First-principles data

Compound; Symmetry; Functional; Result
lithium metastannate; C2/c, No. 15; a calculation of effective masses (r2SCAN on HSE06's structure, without spin-orbit coupling); "minimum eigenvalue of the hole effective-mass tensor 1.28 m₀; hole effective mass in the heaviest direction 10.62 m₀; VB1–VB2 splitting at the VBM 0.25 eV; minimum interband spacing to the next-higher band over near-edge electron states 3.86 eV; minimum splitting between the top two valence bands near the VBM 0.09 eV"
GaSeBr; Pnma; a calculation of effective masses (r2SCAN on HSE06+D3's structure, without spin-orbit coupling); "minimum eigenvalue of the hole effective-mass tensor 0.64 m₀; hole effective mass in the heaviest direction 20.76 m₀; VB1–VB2 splitting at the VBM 0.01 eV; minimum interband spacing to the next-higher band over near-edge electron states 0.42 eV; minimum splitting between the top two valence bands near the VBM 0.00 eV"
CuGa3As2Se2; P-4m2, No. 115; a calculation of effective masses (r2SCAN on HSE06's structure, without spin-orbit coupling); "minimum eigenvalue of the hole effective-mass tensor 0.54 m₀; hole effective mass in the heaviest direction 0.95 m₀; VB1–VB2 splitting at the VBM 0.00 eV; minimum interband spacing to the next-higher band over near-edge electron states 1.06 eV; minimum splitting between the top two valence bands near the VBM 0.00 eV; larger of the average electron and hole effective masses in r2SCAN 0.63 m₀"
Pb2ScSbO6; Fm-3m; a calculation of effective masses (r2SCAN on HSE06's structure, without spin-orbit coupling); "minimum eigenvalue of the hole effective-mass tensor 0.81 m₀; hole effective mass in the heaviest direction 0.81 m₀; VB1–VB2 splitting at the VBM 0.08 eV; minimum interband spacing to the next-higher band over near-edge electron states 1.32 eV; minimum splitting between the top two valence bands near the VBM 0.00 eV"
lutetium oxide iodide; P4/nmm, No. 129; a calculation of effective masses (r2SCAN on HSE06+D3's structure, without spin-orbit coupling); "minimum eigenvalue of the hole effective-mass tensor 0.46 m₀; hole effective mass in the heaviest direction 3.07 m₀; VB1–VB2 splitting at the VBM 0.34 eV; minimum interband spacing to the next-higher band over near-edge electron states 0.00 eV; minimum splitting between the top two valence bands near the VBM 0.00 eV"
MgCd2TeO6; R3; a calculation of effective masses (r2SCAN on HSE06's structure, without spin-orbit coupling); "minimum eigenvalue of the hole effective-mass tensor 3.98 m₀; hole effective mass in the heaviest direction 6.64 m₀; VB1–VB2 splitting at the VBM 0.33 eV; minimum interband spacing to the next-higher band over near-edge electron states 4.00 eV; minimum splitting between the top two valence bands near the VBM 0.00 eV"
BiGeAsO6; R3, No. 146; a calculation of effective masses (r2SCAN on HSE06's structure, without spin-orbit coupling); "minimum eigenvalue of the hole effective-mass tensor 1.14 m₀; hole effective mass in the heaviest direction 4.07 m₀; VB1–VB2 splitting at the VBM 0.64 eV; minimum interband spacing to the next-higher band over near-edge electron states 1.93 eV; minimum splitting between the top two valence bands near the VBM 0.54 eV"
RbTlH2S2; I4/m, No. 87; a calculation of effective masses (r2SCAN on HSE06's structure, without spin-orbit coupling); "minimum eigenvalue of the hole effective-mass tensor 1.08 m₀; hole effective mass in the heaviest direction 2.23 m₀; VB1–VB2 splitting at the VBM 0.08 eV; minimum interband spacing to the next-higher band over near-edge electron states 0.62 eV; minimum splitting between the top two valence bands near the VBM 0.04 eV"